Computed values

[r²SCAN+D3(BJ)-ATM] BaMgAg2V2O8 in P-3: calculated Eg (direct) = 3.256 eV